DFT results

formula; space group; method; formation energy per atom [eV per atom]
CsTl2TiBr8; P2/m; r2SCAN+rVV10; -1.25
orthorhombic Ni3Pt3Ga2; No. 47; r²SCAN; -0.42
monoclinic La6BiAs2P3; No. 12; r2SCAN+rVV10; -1.71
Na4FeAl3O8; P1; r2SCAN+U; -2.60
triclinic Na2AgZnF8; No. 2; r²SCAN; -2.07
orthorhombic HfRh2; No. 62; r²SCAN; -0.87
trigonal LiHgPaCl6; No. 163; r2SCAN+rVV10; -1.85
HgBrCl; P21/m; r2SCAN+rVV10; -0.69
PbHgTi2O6; C2/c; r²SCAN; -2.29
trigonal LiBaCu2P2; No. 164; r²SCAN; -0.70
Na2TbMoO4(PO4); Ibca; r²SCAN; -2.71
tetragonal Rh2TaAl; No. 139; r²SCAN; -0.82